Crystal; Symmetry; System; Functional; Result
rhombohedral AlGa8Pd6; R-3; neutral gallium vacancy (6-fold site), simulation box of 30 atoms; HSE; DOS near EF (about ±0.4 eV) 0.221 states/eV per atom
tetragonal AuPt5; P4/mmm; platinum-site aluminum (site 3 of 3), 1 out of 20; HSE; DOS near EF (about ±0.4 eV) 0.817 states/eV per atom
hexagonal W4TaN5; P-6m2; neutral tantalum vacancy, simulation box of 40 atoms; HSEsol; DOS near EF (about ±0.4 eV) 0.344 states/eV per atom
monoclinic FeV4Ge3; C2/c; -; GGA-PBEsol; "DOS near EF (about ±0.4 eV) 0.869 states/eV per atom; spin polarisation in the vicinity of the Fermi level -1.62 %; highest spin moment of any atom 1.768 μB"
orthorhombic GaTi3C; Cmcm; -; r²SCAN; DOS near EF (about ±0.4 eV) 0.614 states/eV per atom
trigonal Pt3TaS4Se4; P3m1; neutral platinum vacancy (site 1 of 3), simulation box of 36 atoms; r²SCAN+SOC; DOS near EF (about ±0.4 eV) 0.411 states/eV per atom
tetragonal Pd3Pt4Mn; I4/mmm; neutral platinum antisite on the manganese site, simulation box of 32 atoms; HSE; "DOS near EF (about ±0.4 eV) 0.603 states/eV per atom; spin polarisation in the vicinity of the Fermi level -35.68 %; highest spin moment of any atom 4.381 μB"
hexagonal Co3Ir3MoW; P-6m2; neutral iridium vacancy, simulation box of 24 atoms; r²SCAN; "DOS near EF (about ±0.4 eV) 0.688 states/eV per atom; spin polarisation in the vicinity of the Fermi level -7.25 %; highest spin moment of any atom 1.531 μB"
monoclinic In3Pd7; C2/m; -; HISS; DOS near EF (about ±0.4 eV) 0.218 states/eV per atom
hexagonal MoTi2C2Si; P-6m2; neutral titanium self-interstitial, simulation box of 48 atoms; GGA-PBEsol; DOS near EF (about ±0.4 eV) 0.393 states/eV per atom
cubic IrRuTaSc; F-43m; -; AM05; DOS near EF (about ±0.4 eV) 0.837 states/eV per atom
tetragonal AuCo2Te4; I41/amd; cobalt-site manganese, 1 out of 8; GGA-PBEsol; "DOS near EF (about ±0.4 eV) 0.449 states/eV per atom; spin polarisation in the vicinity of the Fermi level -6.02 %; net magnetic moment of the simulation cell (spin only) 2.345 μB; highest spin moment of any atom 2.607 μB"
tetragonal Al4CoSc2Ge2; I4/mmm; germanium-site indium, 1 out of 8; LDA; DOS near EF (about ±0.4 eV) 0.323 states/eV per atom
tetragonal InZn2Hf3; P4/mmm; -; optB88-vdW; DOS near EF (about ±0.4 eV) 0.768 states/eV per atom
orthorhombic Zn4CoZr; Pmma; neutral zinc antisite on the cobalt site, simulation box of 24 atoms; GGA-PBEsol; DOS near EF (about ±0.4 eV) 0.479 states/eV per atom
tetragonal Sn5In4; I4/mmm; neutral tin vacancy (next to 6 In and 6 Sn), simulation box of 27 atoms; HSE; DOS near EF (about ±0.4 eV) 0.434 states/eV per atom
trigonal Al2WTi3C2; P3m1; neutral aluminum antisite on the carbon site (next to 6 Ti), simulation box of 32 atoms; AM05; DOS near EF (about ±0.4 eV) 0.463 states/eV per atom
cubic IrO2; Pa-3; iridium-site cadmium, 12.5% Cd-doped; OFR2; DOS near EF (about ±0.4 eV) 0.610 states/eV per atom
cubic V3P; Pm-3n; phosphorus-site chlorine, 1 out of 8; r²SCAN; DOS near EF (about ±0.4 eV) 0.545 states/eV per atom
tetragonal RuSrO3; I4/mcm; ruthenium-site aluminum, 25% Al-doped; PBEsol+SOC; "DOS near EF (about ±0.4 eV) 0.436 states/eV per atom; net magnetic moment of the simulation cell (spin only) 5.179 μB; highest spin moment of any atom 1.383 μB; highest atom-resolved orbital moment mL in absolute value 0.075 μB"
rock-salt CdTe; Fm-3m; -; SCAN; DOS near EF (about ±0.4 eV) 0.473 states/eV per atom
tetragonal Ni2UP2; I4/mmm; nickel-site palladium, 1 out of 10; HISS; "DOS near EF (about ±0.4 eV) 0.306 states/eV per atom; spin polarisation in the vicinity of the Fermi level 15.29 %; net magnetic moment of the simulation cell (spin only) 12.25 μB; highest spin moment of any atom 2.004 μB"
Ti5VN3; Cmmm; O substituting for N (site 4 of 4), 1 in 12; HSE; DOS near EF (about ±0.4 eV) 0.389 states/eV per atom
tetragonal Au2IrMg3; P4/mmm; -; GGA-PBEsol; DOS near EF (about ±0.4 eV) 0.313 states/eV per atom